Computed values

r²SCAN run on PbBrCl (Cmmm) finished: me* = 0.34 mₑ
vdW-DF-cx run on PtVS3Se (Pm) (remark: doubtful: it includes the strain energy of another functional's geometry) finished: formation energy from the elements = -0.76 eV atom⁻¹
r²SCAN run on Al4Ni2PtHf (R3m) finished: density of electronic states g(E) within roughly 0.2 eV on either side of the Fermi level = 0.482 states/eV per atom
GGA-PBEsol run on AlScAg2STe3 (P1), on the lattice of Ag2AlGaSTe3 (remark: doubtful) finished: me* = 0.69 mₑ